{"compound": "Mg5ZnO6 (magnesium zinc oxide)", "space_group": "P4/mmm, tetragonal", "system": "at 1.5 gigapascals", "method": "r²SCAN", "theoretical Eg [eV]": 3.60}
{"compound": "Zr3NbN2 (zirconium niobium nitride)", "space_group": "Amm2, orthorhombic", "method": "WC", "theoretical Eg [eV]": 0.00}
{"compound": "K2NaIrH6", "space_group": "Fm-3m", "system": "+1.6% biaxial strain in the (110) plane, other dimensions held", "method": "OFR2", "theoretical Eg [eV]": 2.60}
{"compound": "Cr-Li compound CrLi8", "space_group": "I4/mmm, tetragonal", "method": "PBEsol+SOC", "theoretical Eg [eV]": 0.00}
{"compound": "calcium metatantalate", "space_group": "C2/m, monoclinic", "experiment": "CaTa2O6 (phase not stated): band gap = 4.0 eV", "method": "mBJ", "theoretical Eg [eV]": 5.43}
{"compound": "Ga3Al3As2Sb4", "space_group": "P3m1", "method": "LAK", "theoretical Eg [eV]": 0.00}
{"compound": "AgYOSe", "space_group": "R-3m, rhombohedral", "method": "evGW0@r²SCAN", "theoretical Eg [eV]": 1.67}
{"compound": "RbVCl3 (rubidium vanadium chloride)", "space_group": "P6_3/mmc, hexagonal", "system": "with the lattice vectors of CsVCl3", "method": "r²SCAN", "theoretical Eg [eV]": 1.54}
{"compound": "GePbCSn", "space_group": "P-4m2", "method": "LDA", "theoretical Eg [eV]": 0.00}
{"compound": "Hf-Ir-Au-In compound HfIrAuIn", "space_group": "F-43m, cubic", "system": "with the lattice vectors of HfIrCuIn", "method": "HSE06", "theoretical Eg [eV]": 0.00}
{"compound": "W2Rh3Zn", "space_group": "P4/mmm", "method": "GGA-PBEsol", "theoretical Eg [eV]": 0.00}
{"compound": "In2SbGaAlAs5", "space_group": "Cm, monoclinic", "system": "+4.5% strain along [001], no Poisson relaxation", "method": "AM05", "theoretical Eg [eV]": 0.21}
{"compound": "CaBiN (calcium bismuth nitride)", "space_group": "Pmmn, orthorhombic", "method": "r²SCAN", "theoretical Eg [eV]": 0.00}
{"compound": "Ca6Se3S2", "space_group": "C2/m, monoclinic", "method": "HSE06", "theoretical Eg [eV]": 0.84}
{"compound": "Sc2InGaN4 (scandium indium gallium nitride)", "space_group": "Cmmm, orthorhombic", "system": "+1.2% biaxial strain parallel to (100)", "method": "r²SCAN", "theoretical Eg [eV]": 0.74}
{"compound": "YAu2As2 (yttrium gold arsenide)", "space_group": "P-3m1, trigonal", "method": "HSE06", "theoretical Eg [eV]": 0.00}
{"compound": "Li-Ce-Bi compound Li3CeBi2", "space_group": "P-3m1, trigonal", "system": "-1.5% biaxial strain parallel to (10-10)", "method": "HISS", "theoretical Eg [eV]": 0.29}
{"compound": "Cu5SnSb (copper tin antimonide)", "space_group": "P4/mmm, tetragonal", "method": "r²SCAN+SOC", "theoretical Eg [eV]": 0.00}
{"compound": "Sc4N2O3", "space_group": "C2/m, monoclinic", "method": "PBE0", "theoretical Eg [eV]": 3.88}
{"compound": "Ta-Cr-Ir compound Ta2CrIr", "space_group": "P4/mmm, tetragonal", "system": "at 8 gigapascals", "method": "HSE06", "theoretical Eg [eV]": 0.00}
{"compound": "Li2AgPSeS3", "space_group": "Cm", "method": "HSE06", "theoretical Eg [eV]": 2.98}
{"compound": "CsRbSn2O3", "space_group": "R-3m", "system": "at 6 GPa", "method": "GGA-PBEsol", "theoretical Eg [eV]": 0.39}
{"compound": "CaHgF4", "space_group": "P4/nmm", "system": "2 + 2 superlattice", "method": "HSE06", "theoretical Eg [eV]": 3.79}
{"compound": "Ir-Co compound IrCo7", "space_group": "Fm-3m, cubic", "system": "with the lattice vectors of IrRh7", "method": "HISS", "theoretical Eg [eV]": 0.00}